First-principles data

parallel-stacked bilayer WSe2 in AbA BcB registry, stacking sequence read from the bottom up, capital letters denote anions | rev-vdW-DF2 with spin-orbit coupling (remark: not checked against measurements) | VB1–VB2 splitting at K 62 meV | electrostatic potential offset Δφ of the upper layer relative to the lower (averaged over atomic positions) -50.7 mV
parallel-stacked bilayer MoSe2 in AbA BcB registry, biaxial strain of +2%, stacking sequence read from the bottom up, capital letters denote anions | rev-vdW-DF2 with spin-orbit coupling (remark: not checked against measurements) | VB1–VB2 splitting at K 69 meV | electrostatic potential offset Δφ of the upper layer relative to the lower (averaged over atomic positions) -60.0 mV
a parallel bilayer of MoS2 in AbA BcB stacking, under a vertical pressure of 1 GPa, sites lettered from the bottom, anions in capitals | HSE06 on r2SCAN+rVV10 geometries (remark: not checked against measurements) | VB1–VB2 splitting at K 71 meV | electrostatic potential offset Δφ of the upper layer relative to the lower (averaged over atomic positions) -63.3 mV